formula  space group  theory  result
KMg4Sb3  P4/mmm  DFT-PBEsol  lowest optical phonon at the zone centre (negative if imaginary) 49.00 cm⁻¹
Al7NAs6  R3m  PET-OMat-S (machine-learned potential)  lowest optical phonon at the zone centre (negative if imaginary) 15.66 cm⁻¹
MgAl  P4/mmm  DFT-HSE06  density of states within about 0.2 eV of the Fermi level 0.351 states/eV per atom; mean Fermi velocity 13.01 10⁵ m/s
Rb5BrI4  I4/mmm  DFT (LDA)  mean electron mass 0.34 m_e